We ran HSE06 on the (10-10) surface plane of yttrium aluminum silicide (YAlSi) in P-62m (thickness t = 12.1 Å) (remark: doubtful: it includes the strain energy of another functional's geometry) and found that its E_surf is 1.25 J m⁻². We ran r²SCAN on Sn incorporated on the Al sublattice (Sn_Al) (site 2 of 2) in potassium aluminum sulfide (KAlS2) in C2 (on 1 of 8 sublattice sites) and found that its doped-site bond distance d_avg, averaged over the 4 nearest neighbours is 2.555 Å and its change in average atomic volume is -0.970 %. We ran GGA-PBEsol on the (001) surface plane of Y-Pt-Al compound Y2Pt6Al in C2/m (thickness t = 12.0 Å) and found that its theoretical energy gap is 0.00 eV. We ran GGA-PBEsol on Re substituting for Cu in MgCu2SiS4 in Pmn21 (1 in 8) and found that its substitutional energy is 4.56 eV.